B3LYP-D4/C-PCM predicts that the first transition state in the aqueous cleavage of the In-O bond of In(OH)2(H2O)-OZn(OH)(H2O)2 (a cluster model of an oxide of In, Ga, Zn or Sn, such as IGZO or ITO) by H3PO4 (3 further explicit waters, etchant at 1 mol/L, a path on which the metal first binds the new group; at this point: In-O forms) has an angle between the forming bond and the bond to the leaving group of 80 degrees.